First-principles data

Task: estimate the LAK on r2SCAN geometries result for an O atom (bonded to 1 Ga and 3 Zn; 3.52 Å from the defect) at interstitial H (charge -1; as H on metal; nearest metals Zn at 1.7 Å, In at 1.9 Å, Zn at 2.4 Å, In at 3.1 Å and Ga at 3.5 Å) in amorphous InGaZnO4 (remark: such values missed their lab check; a learned potential made the glass; usually not the lowest form at this charge).
Answer: ¹⁷O C_Q 2.01 MHz

Task: estimate the LAK on r2SCAN geometries result for a Zn atom (bonded to 4 O; 2.80 Å from the defect) at an O vacancy holding two H (charge 0; as two H on metals; the missing O was bonded to 1 Ga and 3 Zn; nearest metals Zn at 1.6 Å, Ga at 1.9 Å, Zn at 1.9 Å, Zn at 3.0 Å and Zn at 3.2 Å) in a-GaZnO (Ga:Zn = 1:2) (remark: such values missed their lab check; a learned potential made the glass).
Answer: C_Q(⁶⁷Zn) -25.5 MHz

Q: What does PBEsol on r2SCAN geometries give for the four-layer hexagonal inclusion on (111) in Al1 N1 in #216 (both interfaces combined)?
A: The electron potential-energy step across the fault, towards the cation face is 0.959 eV.

Task: estimate the HSE06 on r2SCAN geometries result for lanthanum interstitial in amorphous AlN (most stable site in each amorphous cell, cell-averaged) (remark: not checked against measurements; a learned potential made the glass).
Answer: (+3/+1) charge transition level above the VBM 1.70 eV

Task: estimate the HSE06 on r2SCAN+rVV10 geometries result for an unsupported (110) nanosheet comprising 8 cationic layers of m-HfO$_{2}$ (P21/c) (biaxial strain ε = -3%, bare surfaces) (remark: not checked against measurements; the k-mesh can miss a band edge).
Answer: electron affinity E$_{vac}$ − E$_{C}$ (bulk E$_{C}$, avg. of both faces) 1.01 eV

Q: What does r2SCAN on r2SCAN+rVV10 geometries give for a surface Ru atom (bonded to H, 6 Al and 4 Ru, and to C and In of the adsorbate; 0.2 Å above the adsorbate-free surface's top heavy atom; one of 2 alike) beside intact adsorbed InMe3 on bare RuAl(110) (coverage 1.00 per nm²) (remark: at best metastable, as a reacted form is lower)?
A: The Q$_{Bader}$ of Ru (ground state) is -1.44 e and the final-state Bader charge of Ru, including the core-hole charge is -1.30 e.

Task: estimate the HSE06 on r2SCAN geometries result for an O atom (bonded to 4 In; 3.44 Å from the defect) at an O vacancy (charge 0; the missing O was bonded to 4 In; nearest metals In at 1.6 Å, In at 1.8 Å, In at 2.2 Å, In at 2.5 Å and In at 3.6 Å) in In$_{2}$O$_{3}$ in the amorphous phase (remark: such values missed their lab check; a learned potential made the glass).
Answer: ¹⁷O C_Q -2.01 MHz

Q: What does rev-vdW-DF2 give for a 2-atom W cluster on bare β-Si3N4(0001) (lowest form found, unreacted with the surface) (remark: the same calculation in r2SCAN+rVV10 missed its lab check; an atom lies within the surface; rests on an intact structure that is metastable against reacting with the surface; the surface is metastable, as it has a lower form)?
A: The energy released per atom when isolated adatoms aggregate into the cluster (positive if exothermic) is 0.23 eV, the E_(N−1) + E$_{1}$ − E$_{N}$ (adsorbed clusters and isolated adatom) is 0.46 eV, the E/atom above the bulk metal is 1.44 eV and the per-atom atomization energy of the supported cluster, to free atoms and the bare surface is 7.29 eV.

Q: What does r2SCAN + transition-state theory with a kT/h prefactor give for a Ge dangling bond (backed by two Ge and one O) near the interface of SiO2 on Ge(001) (0.6 Å into the Ge from interface 1, total charge 0, reaction: Ge• + H2O → Ge-OH + H) (remark: one path at one site in one model; the bonds that change differ from those named; the released atom ends up bonded, not free; not checked against measurements)?
A: The log10 of the backward rate constant in s⁻¹, including ZPE correction, at 125 °C is 10.7 and the log10 of the backward rate constant in s⁻¹, including ZPE correction, at 400 °C is 11.8.

Q: What does r2SCAN with semicore states give for a Zn atom (bonded to 4 O at 1.92 to 2.15 Å) in a-InZnO (In:Zn = 1:5) (quenched sample no. 1, free of defects) (remark: such values missed their lab check; a learned potential made the glass)?
A: The C_Q(⁶⁷Zn) is 20.2 MHz.

Task: estimate the scalar-relativistic MP2 result for a free pair of neutral fluorine and silicon atoms (lowest-energy electronic solution found, head-on encounter, energy as E$_{CM}$) (remark: not checked against measurements).
Answer: apsis of the collision at 1 eV 1.177 Å, apsis of the collision at 3 eV 1.144 Å, apsis of the collision at 10 eV 1.061 Å, apsis of the collision at 30 eV 0.933 Å, apsis of the collision at 100 eV 0.749 Å and apsis of the collision at 300 eV 0.522 Å

Q: What does DFT (r2SCAN) give for an O atom (bonded to 1 In, 1 Ga and 1 Zn; 3.24 Å from the defect) at an O vacancy holding one H (charge -1; as H on metal; the missing O was bonded to 2 In and 1 Zn; nearest metals Ga at 1.1 Å, Zn at 1.8 Å, Zn at 2.0 Å, In at 3.3 Å and Zn at 3.4 Å) in In-Ga-Zn oxide (amorphous, 3:1:1 metal atomic ratio) (remark: not checked against measurements; a learned potential made the glass; it may ionize in a larger cell; metals trap two of the electrons, and in HSE06 such forms are almost never as stable as charge +1; without the cell's charged background, about 0.2 eV higher per unit of positive charge; with the core hole its sign may differ)?
A: The O 1s binding energy shift in the initial-state approximation, relative to the O mean in the pristine film is -0.09 eV and the initial-state oxygen 1s core-electron binding energy minus that of the same atom without the defect is 0.01 eV.

Task: estimate the PBEsol ΔSCF on r2SCAN+rVV10 geometries result for a Si atom (in C3H7ClSi; bonded to C and Cl, and to 2 O of the surface) of the adsorbed product of the step O-H* + O-Si(nPr)Cl2* → (O)2Si(nPr)Cl* + HCl (earlier: Si(nPr)Cl3 binds at O-H and loses Cl as HCl) on a-SiO$_{2}$ (4.1 OH/nm²) (adsorbate coverage of 0.69 per nm²) (remark: not checked against measurements; one small patch, and a learned potential made the glass; the surface is metastable, as it has a lower form; the product may have lower forms).
Answer: core-level Si 2p3/2 binding-energy shift (relative to Si bonded to C and 3 Cl in gaseous Si(nPr)Cl3) -0.44 eV

Task: estimate the rev-vdW-DF2//r2SCAN+rVV10 result for the etch step (*Si)3SiH + HF(g) → (*Si)3SiF + H2(g) (HF replacing H) on Si(111) terminated with one H per outermost Si atom (cell area 1.15 nm²) (remark: r2SCAN+rVV10 missed its lab check on barriers).
Answer: forward activation barrier starting from the adsorbed reactant 1.26 eV, apparent activation barrier relative to the separated reactants 1.13 eV and E$_{TS}$ − E$_{products}$(ads) 2.17 eV

Q: What does r2SCAN+rVV10//rev-vdW-DF2 give for CH$_{3}$OH* + O* -> CH$_{3}$O* + OH* on Ru (10$\bar{1}$5) (remark: not checked against measurements)?
A: The reaction energy with each species adsorbed separately is -0.45 eV.

Q: What does RPBE-D3//r2SCAN+rVV10 give for CO$_{2}$ adsorbed on a bare MgO(100) slab (molecular adsorption, coverage 0.71 nm⁻²)?
A: The electronic adsorption energy ΔE$_{ads}$, exothermic negative is -0.31 eV.